Calculated properties

We ran RPBE on B diffusion along the Σ7 (321)[-111] symmetric tilt grain boundary in bcc W (remark: the same calculation in r2SCAN missed its lab check) and found that its migration barrier of the interstitial B (along [-111]) is 0.83 eV and its migration barrier of the interstitial B (along [1-45]) is 4.13 eV.